Relaxed structures from a DFT study of interstitial H near the interface of SiO2 on Si0.5Ge0.5(001) strained to Si

They can include metastable forms and reference structures, such as a clean host or a free molecule. Learned potentials proposed many of the starting structures, and made any amorphous part.

A periodic cell (Ge44H7O69Si89, charge +1), relaxed in r2SCAN:
209
Lattice="10.8886 0 0 0 10.8886 0 0.5626 0.159 30.5215" pbc="T T T"
O 2.868 8.169 0.128
O 8.361 2.673 0.276
Si 4.407 4.122 0.617
Si 1.703 7.089 0.591
Si 3.939 9.327 0.629
Si 1.32 1.268 0.707
Si 7.282 1.539 0.807
Si 7.495 7.357 0.778
Si 9.143 9.102 0.756
Si 9.395 3.808 0.89
Si 2.81 5.388 1.855
Si 8.273 5.508 2.045
Ge 0.139 8.222 1.969
Ge 5.616 8.241 1.956
Si 2.805 10.888 1.998
Ge 5.704 2.79 2.068
Si 8.289 10.816 2.137
Ge 0.099 2.655 2.172
Ge 4.2 6.764 3.308
Ge 4.203 1.384 3.376
Si 1.534 4.092 3.396
Ge 9.705 6.798 3.447
Si 1.484 9.558 3.428
Si 6.988 4.163 3.503
Si 6.877 9.558 3.5
Ge 9.624 1.277 3.566
Si 2.867 8.178 4.743
Si 2.877 2.77 4.799
Si 8.3 8.198 4.811
Si 8.311 2.768 4.864
Ge 0.17 5.4 4.859
Ge 5.534 5.442 4.856
Ge 0.144 10.814 4.935
Ge 5.526 10.901 4.884
Ge 1.543 1.386 6.235
Ge 1.562 6.824 6.223
Ge 6.967 6.828 6.235
Si 4.147 9.509 6.224
Ge 6.956 1.399 6.259
Si 4.177 4.087 6.254
Si 9.658 4.07 6.264
Si 9.606 9.494 6.282
Si 8.294 5.41 7.628
Ge 5.569 8.216 7.643
Si 2.834 10.855 7.635
Ge 0.151 2.745 7.674
Ge 5.576 2.778 7.667
Si 2.856 5.428 7.656
Ge 0.142 8.176 7.65
Si 8.282 10.871 7.655
Ge 4.174 1.359 9.024
Ge 9.641 6.77 9.039
Ge 9.626 1.353 9.075
Si 1.535 4.085 9.064
Si 6.977 4.099 9.069
Ge 4.197 6.812 9.069
Si 1.503 9.534 9.056
Si 6.94 9.552 9.061
Si 8.29 8.173 10.401
Si 2.878 2.748 10.452
Si 8.297 2.758 10.48
Ge 5.595 5.421 10.481
Ge 11.022 5.386 10.463
Si 2.847 8.213 10.459
Ge 11.017 10.848 10.487
Ge 5.545 10.894 10.457
Si 9.588 9.482 11.824
Ge 1.553 1.365 11.865
Ge 6.909 1.403 11.881
Si 4.212 4.074 11.874
Si 9.653 4.07 11.892
Ge 1.532 6.783 11.85
Ge 6.998 6.819 11.877
Si 4.16 9.576 11.865
Ge 10.95 8.117 13.214
Ge 5.575 8.248 13.207
Si 8.216 10.808 13.182
Ge 11.062 2.736 13.276
Si 2.899 5.416 13.261
Si 8.332 5.418 13.294
Si 2.854 10.892 13.331
Ge 5.552 2.791 13.374
Ge 9.602 1.249 14.513
Ge 4.254 6.854 14.631
Si 1.445 9.445 14.56
Si 1.581 4.088 14.669
Si 7.01 4.141 14.741
Si 6.904 9.542 14.674
Ge 4.163 1.399 14.829
Ge 9.639 6.777 14.766
Si 10.928 10.718 15.873
Si 8.364 2.657 15.97
Si 2.782 8.167 15.976
Ge 11.118 5.393 16.12
Ge 5.801 5.694 16.113
Si 8.262 8.236 16.076
Si 3.017 3.003 16.222
Ge 5.606 10.885 16.181
O 1.08 0.862 16.609
Si 10.07 3.599 17.254
Si 7.307 1.159 17.418
Si 4.218 4.608 17.368
Si 1.818 6.592 17.427
Si 3.969 9.594 17.359
Si 9.426 9.749 17.373
Si 0.807 2.003 17.724
O 2.297 2.658 17.717
Ge 6.947 7.155 17.748
O 3.06 5.642 17.934
O 8.407 10.93 17.928
H 3.075 10.531 18.096
H 9.651 3.971 18.619
O 6.796 1.994 18.733
O 5.001 3.975 18.657
O 9.985 8.966 18.713
O 1.12 7.227 18.766
Si 5.334 8.499 18.849
O 0.372 1.234 19.086
Si 6.319 3.397 19.376
O 7.545 4.463 19.439
O 9.602 6.4 19.457
Si 10.622 7.672 19.46
Si 8.019 6.018 19.629
O 5.96 9.773 19.715
O 4.748 7.47 20.006
Si 10.937 1.201 20.651
O 5.861 3.09 20.893
O 9.332 1.133 20.979
O 10.945 8.13 20.987
O 7.777 6.315 21.239
Si 5.645 10.323 21.198
O 4.682 0.729 21.26
O 0.649 2.537 21.313
O 0.707 10.738 21.269
O 3.287 2.896 21.565
Si 4.546 7.608 21.604
Si 4.752 2.271 21.712
O 7.047 10.782 21.844
O 1.573 4.863 22.005
O 3.026 7.18 21.961
O 4.904 9.138 22.029
Si 10.943 9.423 21.952
Si 8.572 0.261 22.111
Si 1.823 3.254 22.147
O 5.524 6.629 22.444
O 9.405 9.79 22.362
Si 7.033 6.122 22.655
Si 2.351 6.007 22.842
O 7.01 4.545 23.159
O 5.323 2.412 23.255
O 0.859 9.11 23.312
O 8.556 1.167 23.481
O 3.538 5.215 23.61
O 1.841 2.717 23.676
O 7.7 6.956 23.873
Si 6.128 3.542 24.036
O 1.403 6.638 23.981
H 1.099 2.83 24.271
Si 0.708 8.006 24.479
O 10.048 7.681 24.719
Si 8.165 1.149 25.015
O 7.162 2.598 25.131
O 5.302 4.288 25.183
Si 3.919 5.16 25.163
Si 8.61 7.188 25.191
O 7.272 10.788 25.462
O 4.191 6.636 25.734
O 1.349 8.552 25.838
O 9.417 1.486 25.942
O 2.735 4.422 25.945
H 7.001 2.909 26.042
O 8.725 5.771 25.993
O 8.021 8.345 26.175
O 5.499 8.864 26.268
H 2.842 10.534 26.349
Si 6.959 9.525 26.481
O 0.824 2.72 26.632
Si 4.612 7.658 26.917
Si 2.17 9.382 26.959
Si 10.238 2.242 27.141
Si 2.113 3.577 27.156
O 9.363 3.582 27.441
Si 9.052 5.192 27.478
O 3.293 8.347 27.553
O 3.264 2.603 27.729
O 5.495 4.092 27.89
O 5.476 6.791 27.988
O 7.033 10.166 27.963
O 10.334 6.002 28.06
O 1.138 9.923 28.085
O 5.497 1.43 28.204
O 10.395 1.153 28.315
O 1.692 4.618 28.299
O 7.718 5.391 28.361
Si 4.68 2.801 28.487
Si 6.122 5.434 28.605
Si 6.223 0.214 29.022
Si 0.623 5.529 29.093
Si 11.053 10.745 29.084
O 9.925 9.752 29.689
O 1.437 6.745 29.766
O 5.126 10.205 29.798
H 7.758 7.287 29.867
O 7.277 0.918 30.004
O 4.478 3.124 30.054
O 10.78 4.581 30.149
H 2.459 2.32 30.219
O 5.798 5.361 30.188
O 0.965 0.365 30.376

A periodic cell (Ge44H7O69Si89, charge +1), relaxed in r2SCAN:
209
Lattice="10.8886 0 0 0 10.8886 0 0.5626 0.159 30.5215" pbc="T T T"
O 2.865 8.155 0.133
O 8.373 2.659 0.256
Si 4.409 4.127 0.641
Si 1.698 7.082 0.606
Si 3.937 9.315 0.635
Si 1.323 1.248 0.712
Si 7.289 1.53 0.79
Si 7.5 7.347 0.776
Si 9.144 9.091 0.766
Si 9.433 3.78 0.852
Si 2.807 5.384 1.87
Si 8.305 5.491 2.01
Ge 0.143 8.221 1.982
Ge 5.619 8.229 1.955
Si 2.809 10.875 2.006
Ge 5.719 2.783 2.067
Si 8.288 10.811 2.135
Ge 0.105 2.636 2.177
Ge 4.205 6.759 3.314
Ge 4.211 1.379 3.374
Si 1.534 4.081 3.402
Ge 9.709 6.785 3.443
Si 1.49 9.552 3.44
Si 7.015 4.155 3.486
Si 6.878 9.55 3.498
Ge 9.624 1.266 3.569
Si 2.883 2.762 4.8
Ge 5.552 5.431 4.844
Si 2.873 8.171 4.75
Si 8.303 8.188 4.807
Si 8.319 2.761 4.865
Ge 0.171 5.392 4.862
Ge 0.146 10.808 4.94
Ge 5.529 10.893 4.884
Ge 1.546 1.381 6.237
Si 4.189 4.082 6.248
Ge 1.565 6.816 6.225
Ge 6.971 6.821 6.234
Si 4.151 9.504 6.229
Ge 6.959 1.393 6.258
Si 9.661 4.063 6.268
Si 9.608 9.484 6.281
Si 8.296 5.405 7.629
Ge 5.572 8.209 7.643
Si 2.835 10.85 7.637
Ge 0.155 2.739 7.676
Ge 5.58 2.771 7.668
Si 2.864 5.421 7.652
Ge 0.144 8.168 7.652
Si 8.285 10.864 7.654
Ge 4.175 1.355 9.025
Ge 9.643 6.765 9.04
Ge 9.628 1.347 9.076
Si 1.541 4.08 9.063
Si 6.978 4.095 9.07
Ge 4.199 6.807 9.07
Si 1.504 9.529 9.058
Si 6.942 9.547 9.061
Si 8.291 8.168 10.402
Si 2.88 2.743 10.455
Si 8.3 2.754 10.48
Ge 5.596 5.417 10.483
Ge 11.026 5.38 10.462
Si 2.848 8.208 10.46
Ge 11.017 10.843 10.489
Ge 5.545 10.889 10.456
Si 9.587 9.479 11.825
Ge 1.552 1.362 11.867
Ge 6.907 1.401 11.879
Si 4.212 4.07 11.877
Si 9.655 4.067 11.893
Ge 1.533 6.778 11.85
Ge 6.998 6.816 11.878
Si 4.16 9.573 11.866
Ge 10.95 8.112 13.211
Ge 5.575 8.246 13.209
Si 8.21 10.805 13.179
Ge 11.061 2.733 13.28
Si 2.898 5.411 13.263
Si 8.333 5.416 13.295
Si 2.854 10.889 13.332
Ge 5.553 2.789 13.377
Ge 9.592 1.249 14.509
Ge 4.253 6.852 14.631
Si 1.443 9.441 14.557
Si 1.58 4.085 14.673
Si 7.01 4.141 14.744
Si 6.902 9.543 14.677
Ge 4.162 1.398 14.832
Ge 9.638 6.777 14.768
Si 10.925 10.72 15.862
Si 8.361 2.656 15.974
Si 2.78 8.164 15.973
Ge 11.116 5.392 16.122
Ge 5.801 5.697 16.117
Si 8.266 8.243 16.077
Si 3.016 2.999 16.229
Ge 5.603 10.886 16.187
O 1.084 0.882 16.565
Si 10.069 3.599 17.257
Si 7.302 1.163 17.427
Si 4.217 4.609 17.371
Si 1.817 6.592 17.427
Si 3.963 9.591 17.359
Si 9.429 9.76 17.375
Si 0.803 1.994 17.708
O 2.295 2.647 17.723
Ge 6.948 7.164 17.75
O 3.059 5.644 17.937
O 8.403 10.932 17.932
H 3.065 10.528 18.092
H 9.65 3.967 18.623
O 6.795 2.001 18.744
O 5 3.979 18.662
O 9.985 8.971 18.713
O 1.121 7.233 18.764
Si 5.336 8.514 18.855
O 11.233 1.177 19.036
Si 6.316 3.404 19.386
O 7.543 4.472 19.446
O 9.606 6.409 19.464
Si 10.627 7.682 19.461
Si 8.021 6.027 19.628
O 5.944 9.808 19.702
O 4.776 7.489 20.03
Si 10.955 1.219 20.614
O 5.85 3.107 20.903
O 9.36 1.187 20.988
O 10.961 8.152 20.982
O 0.71 2.582 21.165
O 7.773 6.335 21.235
Si 5.659 10.363 21.19
O 4.67 0.751 21.276
O 0.719 10.768 21.266
O 3.287 2.926 21.647
Si 4.584 7.641 21.628
Si 4.748 2.292 21.736
O 7.064 10.851 21.799
O 1.618 4.946 21.897
Si 10.947 9.451 21.94
O 3.058 7.253 21.998
O 4.967 9.165 22.047
Si 8.588 0.3 22.1
Si 1.781 3.329 22.096
O 9.403 9.815 22.327
O 5.535 6.639 22.474
Si 7.05 6.132 22.659
Si 2.351 6.055 22.813
O 7.036 4.553 23.156
O 5.34 2.425 23.275
O 0.844 9.138 23.31
O 8.556 1.167 23.492
O 1.44 2.848 23.601
O 3.499 5.222 23.61
O 1.377 6.656 23.947
O 7.728 6.965 23.87
Si 6.156 3.558 24.042
H 1.876 3.267 24.351
Si 0.708 8.029 24.472
O 10.055 7.711 24.76
Si 8.152 1.138 25.021
O 7.176 2.613 25.137
O 5.322 4.335 25.165
Si 3.899 5.135 25.158
Si 8.615 7.2 25.203
O 7.228 10.786 25.443
O 2.736 4.236 25.832
O 4.075 6.582 25.819
O 1.389 8.564 25.816
O 9.38 1.45 25.983
H 7.089 2.961 26.044
O 8.72 5.784 26.006
O 8 8.354 26.173
O 5.47 8.82 26.231
H 2.84 10.566 26.363
Si 6.917 9.518 26.459
O 0.799 2.696 26.716
Si 4.572 7.652 26.936
Si 2.163 9.409 26.958
Si 10.199 2.227 27.167
Si 2.096 3.559 27.158
O 9.322 3.576 27.436
Si 9.026 5.189 27.489
O 3.283 8.385 27.579
O 3.229 2.607 27.791
O 5.443 4.111 27.901
O 6.975 10.159 27.941
O 5.455 6.805 28.005
O 10.294 5.994 28.104
O 1.103 9.94 28.06
O 5.478 1.443 28.22
O 1.729 4.738 28.18
O 10.339 1.148 28.355
O 7.684 5.383 28.358
Si 4.66 2.809 28.517
Si 6.093 5.442 28.616
Si 6.203 0.214 29.021
Si 0.633 5.524 29.076
Si 11.032 10.743 29.09
O 9.924 9.731 29.699
O 1.413 6.736 29.793
O 5.111 10.209 29.807
H 7.762 7.291 29.862
O 7.279 0.902 29.992
O 4.477 3.125 30.085
O 10.87 4.477 30.099
H 2.464 2.304 30.23
O 5.785 5.369 30.202
O 0.967 0.351 30.372

A periodic cell (Ge44H7O69Si89, charge +1), relaxed in r2SCAN:
209
Lattice="10.8886 0 0 0 10.8886 0 0.5626 0.159 30.5215" pbc="T T T"
O 2.865 8.172 0.142
O 8.371 2.677 0.278
Si 4.406 4.145 0.58
Si 1.696 7.086 0.555
Si 3.946 9.331 0.6
Si 1.316 1.24 0.67
Si 7.499 7.347 0.749
Si 9.14 9.105 0.721
Si 7.288 1.537 0.764
Si 9.43 3.802 0.853
Si 2.813 5.396 1.851
Ge 5.623 8.233 1.935
Ge 5.708 2.799 2.036
Si 8.292 5.504 2.02
Ge 0.136 8.226 1.95
Si 2.815 10.889 1.986
Si 8.296 10.818 2.124
Ge 0.117 2.638 2.157
Ge 4.217 1.391 3.348
Ge 4.207 6.768 3.288
Si 1.54 4.087 3.373
Ge 9.714 6.798 3.424
Si 1.492 9.554 3.4
Ge 9.636 1.276 3.544
Si 7.001 4.155 3.466
Si 6.884 9.553 3.474
Si 2.876 8.178 4.742
Si 2.885 2.768 4.791
Ge 0.178 5.397 4.846
Ge 5.55 5.443 4.838
Si 8.308 8.194 4.804
Si 8.318 2.766 4.859
Ge 0.153 10.807 4.926
Ge 5.534 10.902 4.866
Ge 1.548 1.38 6.218
Ge 6.962 1.392 6.243
Si 4.191 4.09 6.231
Si 9.667 4.072 6.248
Ge 1.568 6.816 6.207
Ge 6.973 6.823 6.222
Si 4.158 9.515 6.209
Si 9.615 9.493 6.268
Si 8.305 5.411 7.631
Ge 0.151 8.169 7.65
Ge 5.573 8.214 7.642
Si 2.844 10.855 7.639
Ge 0.156 2.742 7.672
Ge 5.583 2.776 7.664
Si 2.869 5.427 7.656
Si 8.291 10.87 7.658
Ge 4.18 1.365 9.019
Ge 9.649 6.772 9.037
Si 1.511 9.53 9.048
Ge 9.634 1.354 9.072
Si 1.545 4.082 9.054
Si 6.983 4.098 9.06
Ge 4.204 6.813 9.065
Si 6.946 9.549 9.054
Si 8.296 8.172 10.413
Si 2.884 2.748 10.466
Si 8.301 2.758 10.491
Ge 5.605 5.423 10.49
Ge 11.034 5.387 10.47
Si 2.852 8.211 10.472
Ge 11.026 10.846 10.493
Ge 5.552 10.897 10.463
Si 9.595 9.485 11.828
Ge 1.558 1.36 11.867
Ge 6.909 1.408 11.887
Si 4.222 4.076 11.878
Si 9.66 4.072 11.893
Ge 1.539 6.78 11.86
Ge 7.005 6.819 11.885
Si 4.168 9.578 11.866
Ge 10.955 8.116 13.231
Ge 5.582 8.251 13.225
Si 8.215 10.807 13.192
Ge 11.062 2.727 13.29
Si 2.91 5.415 13.279
Si 8.342 5.42 13.312
Si 2.864 10.893 13.345
Ge 5.559 2.798 13.398
Ge 9.59 1.252 14.522
Ge 4.266 6.853 14.643
Si 1.456 9.446 14.568
Si 1.587 4.077 14.67
Si 6.914 9.545 14.693
Ge 4.17 1.398 14.841
Si 7.018 4.153 14.765
Ge 9.641 6.782 14.784
Si 10.931 10.726 15.879
Si 8.371 2.663 15.999
Si 2.8 8.172 15.986
Ge 11.127 5.383 16.119
Ge 5.819 5.72 16.143
Si 8.267 8.242 16.107
Si 3.019 2.996 16.243
Ge 5.615 10.891 16.204
O 1.079 0.916 16.545
Si 10.081 3.606 17.279
Si 4.234 4.604 17.376
Si 1.829 6.586 17.417
Si 3.977 9.601 17.379
Si 9.444 9.758 17.402
Si 7.31 1.17 17.459
Si 0.806 1.988 17.737
O 2.299 2.646 17.726
Ge 6.957 7.177 17.799
O 3.069 5.638 17.916
O 8.409 10.931 17.928
H 3.055 10.556 18.054
O 5.022 3.968 18.641
H 9.649 4.003 18.629
O 1.116 7.22 18.727
O 10 8.958 18.715
O 6.804 2.007 18.759
Si 5.345 8.55 18.91
O 11.215 1.142 19.023
Si 6.316 3.405 19.425
O 7.546 4.473 19.434
O 9.61 6.41 19.47
Si 10.647 7.67 19.477
Si 8.033 6.016 19.684
O 5.948 9.846 19.73
O 4.762 7.514 20.037
Si 10.947 1.225 20.625
O 5.822 3.128 20.914
O 9.357 1.162 20.984
O 11.061 8.14 20.959
O 0.7 2.62 21.082
Si 5.663 10.397 21.242
O 4.683 0.783 21.297
O 7.772 6.327 21.259
O 0.736 10.778 21.264
O 3.252 2.916 21.613
Si 4.568 7.652 21.654
Si 4.726 2.326 21.796
O 7.074 10.863 21.843
O 1.601 4.955 21.888
Si 10.971 9.443 21.922
O 3.044 7.251 21.989
O 4.947 9.183 22.049
Si 8.623 0.254 22.126
Si 1.759 3.332 22.09
O 9.393 9.72 22.178
O 5.538 6.658 22.46
Si 7.032 6.102 22.698
Si 2.347 6.044 22.825
O 7.011 4.545 23.15
O 5.285 2.482 23.305
O 0.831 9.154 23.312
O 8.752 0.999 23.543
O 1.514 2.852 23.602
O 3.514 5.238 23.598
O 1.375 6.674 23.943
O 7.707 6.976 23.88
H 0.624 3.188 24.025
Si 6.244 3.495 24.134
H 10.422 3.693 24.411
Si 0.693 8.033 24.468
O 10.041 7.72 24.745
Si 8.137 1.23 25.01
O 7.257 2.586 25.005
Si 3.949 5.139 25.138
O 5.357 4.355 25.177
Si 8.603 7.212 25.204
O 7.233 10.82 25.425
O 4.139 6.625 25.753
O 1.362 8.574 25.821
O 2.783 4.347 25.907
O 9.372 1.402 26.039
O 8.713 5.81 26.024
O 7.997 8.37 26.175
O 5.479 8.875 26.222
H 2.832 10.578 26.345
Si 6.936 9.569 26.413
O 0.831 2.651 26.675
Si 4.599 7.676 26.884
Si 2.174 9.409 26.936
Si 10.217 2.231 27.127
Si 2.095 3.555 27.104
O 9.414 3.6 27.5
Si 9.021 5.177 27.474
O 3.298 8.387 27.552
O 3.21 2.595 27.786
O 5.38 4.154 27.915
O 6.99 10.169 27.933
O 5.471 6.842 27.991
O 10.259 6.026 28.137
O 1.143 9.931 28.087
O 1.671 4.668 28.202
O 5.469 1.462 28.251
O 10.399 1.19 28.382
O 7.682 5.361 28.372
Si 4.638 2.827 28.481
Si 6.088 5.463 28.573
Si 6.217 0.227 28.981
Si 0.617 5.527 29.044
Si 11.049 10.759 29.06
O 9.924 9.745 29.677
O 1.438 6.738 29.753
H 7.766 7.262 29.844
O 5.133 10.218 29.804
O 7.285 0.888 30
O 4.45 3.133 30.077
H 2.442 2.287 30.175
O 10.88 4.559 30.171
O 5.78 5.402 30.186
O 0.952 0.306 30.411

A periodic cell (Ge44H7O69Si89, charge -1), relaxed in r2SCAN:
209
Lattice="10.8886 0 0 0 10.8886 0 0.5626 0.159 30.5215" pbc="T T T"
O 2.88 8.131 0.156
O 8.386 2.635 0.257
Si 4.386 4.096 0.628
Si 1.707 7.054 0.588
Si 3.958 9.299 0.604
Si 1.311 1.223 0.694
Si 7.289 1.501 0.739
Si 9.148 9.074 0.74
Si 9.449 3.753 0.845
Si 7.503 7.327 0.753
Si 2.796 5.355 1.872
Ge 5.625 8.205 1.941
Ge 5.729 2.763 2.037
Si 8.308 5.471 1.988
Ge 0.147 8.204 1.959
Si 2.82 10.861 1.978
Si 8.281 10.791 2.111
Ge 0.1 2.6 2.185
Ge 4.216 1.368 3.35
Ge 4.203 6.737 3.297
Si 1.523 4.059 3.399
Ge 9.708 6.771 3.421
Si 1.496 9.538 3.413
Si 7.017 4.135 3.464
Si 6.878 9.532 3.481
Ge 9.612 1.236 3.562
Si 2.876 8.158 4.731
Si 2.887 2.747 4.785
Ge 0.163 5.379 4.85
Ge 5.554 5.413 4.825
Si 8.305 8.174 4.791
Si 8.318 2.746 4.851
Ge 0.148 10.786 4.923
Ge 5.527 10.88 4.864
Ge 1.544 1.369 6.22
Ge 6.954 1.382 6.243
Si 4.189 4.071 6.234
Ge 1.562 6.806 6.205
Ge 6.968 6.809 6.217
Si 4.149 9.496 6.212
Si 9.656 4.053 6.256
Si 9.609 9.47 6.269
Si 2.863 5.415 7.636
Si 8.294 5.398 7.618
Ge 0.145 8.158 7.639
Ge 5.572 8.203 7.627
Si 2.834 10.842 7.622
Si 8.284 10.857 7.638
Ge 0.155 2.733 7.662
Ge 5.579 2.763 7.655
Ge 4.171 1.351 9.011
Ge 9.641 6.76 9.029
Si 1.502 9.523 9.044
Si 6.94 9.544 9.047
Ge 9.625 1.345 9.062
Si 1.538 4.079 9.051
Si 6.975 4.091 9.058
Ge 4.194 6.805 9.055
Si 2.88 2.744 10.441
Si 8.291 8.168 10.389
Ge 5.544 10.89 10.445
Si 8.297 2.754 10.471
Ge 5.595 5.42 10.468
Ge 11.025 5.381 10.455
Si 2.845 8.207 10.45
Ge 11.016 10.842 10.473
Ge 1.55 1.362 11.849
Ge 1.526 6.786 11.848
Si 9.584 9.485 11.811
Ge 6.9 1.408 11.874
Si 4.209 4.078 11.861
Si 9.651 4.07 11.885
Ge 6.995 6.821 11.866
Si 4.159 9.574 11.855
Ge 10.942 8.127 13.211
Ge 5.575 8.251 13.201
Si 8.207 10.808 13.169
Ge 11.061 2.733 13.262
Si 2.901 5.421 13.252
Si 8.329 5.425 13.287
Si 2.854 10.896 13.319
Ge 5.55 2.809 13.37
Ge 9.591 1.254 14.495
Ge 4.259 6.856 14.627
Si 1.442 9.457 14.555
Si 1.58 4.087 14.651
Si 7.003 4.165 14.745
Si 6.903 9.549 14.672
Ge 4.158 1.411 14.817
Ge 9.619 6.796 14.765
Si 10.917 10.734 15.863
Si 8.366 2.672 15.953
Si 2.792 8.181 15.959
Ge 11.116 5.404 16.082
Ge 5.81 5.731 16.136
Si 8.237 8.244 16.097
Si 3.011 3.009 16.219
Ge 5.609 10.91 16.167
O 1.051 0.914 16.569
Si 10.061 3.633 17.236
Si 3.959 9.636 17.335
Si 7.307 1.189 17.417
Si 4.225 4.613 17.363
Si 1.817 6.596 17.389
Si 9.422 9.764 17.372
Si 0.782 2.027 17.72
O 2.282 2.669 17.704
Ge 6.918 7.208 17.812
O 3.051 5.643 17.897
O 8.397 10.946 17.906
H 3.031 10.6 17.991
O 5.006 3.992 18.646
H 9.611 4.032 18.579
O 6.809 2.046 18.708
O 1.094 7.222 18.7
O 9.988 8.975 18.69
Si 5.287 8.596 18.893
O 11.187 1.243 19.042
Si 6.319 3.427 19.402
O 7.535 4.508 19.439
O 9.585 6.434 19.462
Si 10.63 7.686 19.454
Si 8.006 6.057 19.705
O 5.894 9.881 19.733
O 4.63 7.584 20
Si 10.922 1.266 20.642
O 5.854 3.098 20.89
O 11.059 8.161 20.929
O 9.334 1.205 21.006
O 0.689 2.631 21.171
O 0.71 10.798 21.22
O 4.639 0.798 21.338
O 7.756 6.376 21.274
Si 5.629 10.412 21.256
O 3.267 3.012 21.522
Si 4.505 7.664 21.628
Si 4.715 2.363 21.769
O 7.046 10.894 21.833
Si 10.952 9.463 21.891
O 1.565 4.993 21.969
O 2.982 7.298 22.02
Si 8.598 0.264 22.127
Si 1.787 3.376 22.093
O 4.937 9.178 22.054
O 9.368 9.73 22.121
O 5.455 6.587 22.332
Si 6.981 6.183 22.719
Si 2.28 6.124 22.893
O 6.993 4.608 23.174
O 5.223 2.565 23.287
O 0.827 9.215 23.27
O 8.74 0.977 23.556
O 1.548 2.801 23.579
O 3.44 5.301 23.67
O 7.449 7.164 23.9
H 9.479 6.139 24.023
O 1.3 6.768 23.99
Si 6.23 3.534 24.126
H 1.962 3.229 24.337
Si 0.705 8.188 24.524
Si 8.091 1.192 25.019
O 7.21 2.556 24.96
Si 8.759 7.068 24.998
O 10.101 8.087 25.045
O 5.336 4.366 25.191
Si 3.919 5.125 25.191
O 7.22 10.775 25.432
O 1.637 8.771 25.702
O 2.757 4.179 25.833
O 4.033 6.554 25.911
O 9.329 1.45 26.033
O 8.647 5.811 26.131
O 7.972 8.244 26.1
O 5.452 8.828 26.237
Si 6.977 9.44 26.373
H 2.998 10.69 26.614
O 0.794 2.64 26.687
Si 4.599 7.657 26.956
Si 2.273 9.475 26.999
Si 2.067 3.524 27.134
Si 10.173 2.223 27.161
Si 8.979 5.184 27.541
O 9.414 3.599 27.557
O 3.317 8.389 27.646
O 3.172 2.585 27.85
O 5.339 4.13 27.947
O 6.988 10.109 27.9
O 5.481 6.817 28.047
O 1.662 4.726 28.128
O 1.12 9.908 28.07
O 5.444 1.418 28.242
O 10.213 6.014 28.249
O 10.369 1.152 28.38
Si 4.629 2.784 28.517
O 7.658 5.275 28.49
Si 6.067 5.428 28.629
Si 6.225 0.171 28.946
Si 0.613 5.503 29.071
Si 11.041 10.73 29.062
O 9.931 9.718 29.695
O 1.442 6.698 29.791
H 7.749 7.268 29.849
O 5.147 10.177 29.801
O 7.286 0.865 29.961
O 4.467 3.068 30.115
H 2.427 2.304 30.226
O 10.968 4.449 30.172
O 5.722 5.375 30.231
O 0.966 0.303 30.389
